First-principles data

When cubic K2Sn2O3 (100) is calculated with r2SCAN+rVV10, the ionization potential (IP) is 1.63 eV.
When ZrZn2In (111) [P4/mmm, no. 123] is calculated with RPBE (remark: on (111), next to Zn and Zr), the E_ads(dissociated NH3, adjacent fragments, RPBE) is -0.80 eV.
We ran r2SCAN+U+rVV10 on Cu2VO5 [P21/c, no. 14] and found that its calculated density is 4.29 g cm⁻³ and its energy relative to the most stable decomposition products is 104 meV per atom.
When (H3O)4HfOsF12 [P-1, no. 2] is calculated with r2SCAN+rVV10, the volume per atom is 9.8 Å3/atom.
When a substitutional Cr impurity at the Si site (Cr_{Si}) in Zn2Si2SbAs3 [C2, no. 5] is calculated with the study of a defect (r2SCAN, against HSE06's band edges), the defect formation energy E_f (EF at midgap, most favorable chemical potentials) is 1.58 eV and the formation energy of the defect on its preferred site (Fermi level at midgap, most favourable chemical potentials) is 1.58 eV.
We ran r2SCAN+rVV10 on sigma-phase Nb2Ir (100) and found that its electron work function is 4.58 eV.
We ran PBEsol on the (0001) surface of PrAl2Si2 [P-3m1] and found that its electron work function is 4.35 eV.
We ran RPBE on TiPtSi (210) [Pnma, no. 62] (remark: on (210), with the saddle 0.12 eV below the gas) and found that its dissociative adsorption barrier of gas-phase H2O (RPBE) is 0.00 eV.
We ran LDA on SrLaNi8B2 (10-12) [P6/mmm, no. 191] (spin-unpolarized) and found that its specific surface energy is 2.07 J/m².
We ran r2SCAN+rVV10 on Ag8Cu8Zn8Sn7TcSe32 [C2, no. 5] (remark: the magnetic order is undecided) and found that its maximum local magnetic moment is 1.84 μB, its spontaneous magnetization is 0.00 T, its unsigned degree of spin polarisation at EF is 0.00 % and its magnetic energy difference ΔE = E_other − EFM (lowest-energy other order) is -2 meV per magnetic atom.
When InMo3Te3 [P63/m, no. 176] is calculated with r2SCAN, the volume per atom is 26.2 Å3/atom.
We ran the study of a defect (r2SCAN+rVV10, against HSE06's band edges) on a substitutional Ga impurity at the Si site (Ga_{Si}) in Ag2HgSiTe2Se2 [C2, no. 5] and found that its defect formation energy E_f (EF at midgap, most favorable chemical potentials) is 0.14 eV.